{"formula": "Ge2Sb4Se3Te5", "case": "neutral vacant Te site (site 1 of 5) in a sheet, supercell of 28 atoms", "xc": "DFT-PBEsol", "height between the outermost atoms [Å]": 10.86, "mean outward shift of the defect site's first shell of neighbours [Å]": -0.058, "largest shift of a host atom [Å]": 0.259}
{"formula": "Sc4COCl4", "case": "neutral vacant Sc site (next to 1 C, 3 Cl and 2 O) in a sheet, supercell of 20 atoms", "xc": "DFT-PBEsol", "height between the outermost atoms [Å]": 5.752, "mean outward shift of the defect site's first shell of neighbours [Å]": 0.039, "largest shift of a host atom [Å]": 0.353}
{"formula": "W2S3Se", "case": "neutral Se on the S site (site 3 of 3) in a sheet, supercell of 36 atoms", "xc": "DFT-PBEsol", "height between the outermost atoms [Å]": 3.481, "mean outward shift of the defect site's first shell of neighbours [Å]": 0.005, "largest shift of a host atom [Å]": 0.045}
{"formula": "Bi2Se3", "case": "Sb-for-Se substitution (3-fold site) in a sheet, 8.33% Sb-doped", "xc": "DFT-PBEsol", "height between the outermost atoms [Å]": 7.299, "mean distance from the doped site to its 3 nearest neighbours [Å]": 2.994, "change in area per atom [%]": 0.160}